PdTaNbS₄Se₂ [Cm] by HISS → density of states within about 0.4 eV of the Fermi level 0.092 states/eV per atom
BaMgAg [P4/nmm] by r2SCAN meta-GGA → density of states within about 0.4 eV of the Fermi level 0.723 states/eV per atom, highest zone-centre vibration of the computed cell 210.3 cm⁻¹
Nb6Mo5W [Imm2] by r2SCAN meta-GGA → density of states within about 0.4 eV of the Fermi level 0.690 states/eV per atom, highest zone-centre vibration of the computed cell 258.0 cm⁻¹, energy of mixing from NbW and NbMo in the Fd-3m structure -0.135 meV/atom
Hf₅Sc₃In [Fmm2] by DFT-LDA → density of states within about 0.4 eV of the Fermi level 1.297 states/eV per atom
V₆Mo₃Ti₂Cr [Immm] by HSE06 hybrid DFT → density of states within about 0.4 eV of the Fermi level 0.949 states/eV per atom, energy of mixing from V2MoCr and V2MoTi in the Fm-3m structure -21.49 meV/atom
Li₃Rh₆SiGe₂ [Immm] by HSE06 hybrid DFT → density of states within about 0.4 eV of the Fermi level 0.194 states/eV per atom, shear modulus (Hill average) 114.4 GPa, Young's modulus (Hill average) 288.5 GPa, highest zone-centre vibration of the computed cell 489.9 cm⁻¹, energy of mixing from LiRh2Ge and LiRh2Si in the Fm-3m structure 2.098 meV/atom, Poisson's ratio (Hill average) 0.261
LuOs₂Si₂ [I4/mmm] by DFT-LDA → density of states within about 0.4 eV of the Fermi level 0.571 states/eV per atom
Ta2CO [P4/mmm] by r2SCAN meta-GGA → density of states within about 0.4 eV of the Fermi level 0.455 states/eV per atom
Ga2AlBi3 [Pmm2] by WC → density of states within about 0.4 eV of the Fermi level 0.103 states/eV per atom
Hf₃TeSe [Cmcm] by DFT-LDA → density of states within about 0.4 eV of the Fermi level 0.494 states/eV per atom
Ti₃VMo₂Ru₂N₄ [C2] by DFT (PBEsol) (remark: doubtful: it relaxed to a cell whose proportions differ from the given one's by over 8%) → density of states within about 0.4 eV of the Fermi level 0.636 states/eV per atom, shear modulus (Hill average) 114.2 GPa, Young's modulus (Hill average) 294.4 GPa, highest zone-centre vibration of the computed cell 685.6 cm⁻¹, energy of mixing from Ti2MoRuN2 and V2MoRuN2 in the Imm2 structure 5.032 meV/atom, Poisson's ratio (Hill average) 0.290
In3GaSb2 [P-3m1] by rSCAN → density of states within about 0.4 eV of the Fermi level 0.353 states/eV per atom, energy of mixing from In2Sb and Ga2Sb in the P63/mmc structure 11.46 meV/atom
RuCoGa₂ [C2/m] by HSE06 hybrid DFT → density of states within about 0.4 eV of the Fermi level 0.263 states/eV per atom
V₅Cu [P2/m] by r2SCAN meta-GGA → density of states within about 0.4 eV of the Fermi level 1.118 states/eV per atom, highest zone-centre vibration of the computed cell 296.7 cm⁻¹
ZrSiTe (zirconium silicon telluride) [P4/nmm] by HSEsol → density of states within about 0.4 eV of the Fermi level 0.182 states/eV per atom
SrCaAg3In [Cm] by DFT-LDA → density of states within about 0.4 eV of the Fermi level 0.545 states/eV per atom
Au₄Cd₂Sn₃BiSb₂ [I4̄2m] by r2SCAN+SOC (remark: doubtful) → density of states within about 0.4 eV of the Fermi level 0.355 states/eV per atom
CoSnSi [F-43m] by DFT (PBEsol) → density of states within about 0.4 eV of the Fermi level 0.477 states/eV per atom, highest zone-centre vibration of the computed cell 277.3 cm⁻¹, energy of mixing from CoSi2 and CoSn2 in the Fm-3m structure 179 meV/atom
W₂Ta₂Si₇Ge [I4mm] by DFT (PBEsol) → density of states within about 0.4 eV of the Fermi level 0.229 states/eV per atom, shear modulus (Hill average) 174.0 GPa, Young's modulus (Hill average) 408.0 GPa, elastic constant C11 453.0 GPa, elastic constant C12 39.73 GPa, elastic constant C13 103.0 GPa
W₂Ti₂S₇Se [P3m1], +3% equibiaxial strain in (0001) by rVV10 → density of states within about 0.4 eV of the Fermi level 0.347 states/eV per atom, energy relative to the unstrained cell 23.45 meV/atom, mean in-plane stress, positive in tension 6.101 GPa
La₃Zn₃Si₂Ge [R32] by HSEsol → density of states within about 0.4 eV of the Fermi level 0.515 states/eV per atom, highest zone-centre vibration of the computed cell 336.7 cm⁻¹, energy of mixing from LaZnSi and LaZnGe in the P-6m2 structure -0.499 meV/atom
Pd₅In [P2/m] by TPSS → density of states within about 0.4 eV of the Fermi level 0.879 states/eV per atom
Sr₂Ir [Fm3̄m] by DFT (PBEsol) → density of states within about 0.4 eV of the Fermi level 0.670 states/eV per atom
InGa₂AsNSb [P1] by optB86b-vdW → density of states within about 0.4 eV of the Fermi level 0.076 states/eV per atom
SnHfTa₂S₈ [P2/m] by vdW-DF-C09 → density of states within about 0.4 eV of the Fermi level 0.365 states/eV per atom
Si3C [P3m1], at 12 GPa by SOGGA → density of states within about 0.4 eV of the Fermi level 0.297 states/eV per atom
Ca₆Ni₃Pd₂Rh [Immm] by HISS → density of states within about 0.4 eV of the Fermi level 0.349 states/eV per atom, highest zone-centre vibration of the computed cell 233.2 cm⁻¹, energy of mixing from Ca2NiPd and Ca2NiRh in the Fm-3m structure 4.654 meV/atom
rock-salt LaSe [Fm-3m] by WC → density of states within about 0.4 eV of the Fermi level 0.549 states/eV per atom
CrB-type scandium monosilicide by r2SCAN meta-GGA → density of states within about 0.4 eV of the Fermi level 0.490 states/eV per atom
Zr3PtSe8 [P-3m1], at 1.5 GPa by optB86b-vdW → density of states within about 0.4 eV of the Fermi level 0.190 states/eV per atom
Ge₂Si₅C [Amm2] by r2SCAN meta-GGA → density of states within about 0.4 eV of the Fermi level 0.071 states/eV per atom
La₂Al₂Se [C2/m] by r2SCAN meta-GGA → density of states within about 0.4 eV of the Fermi level 0.403 states/eV per atom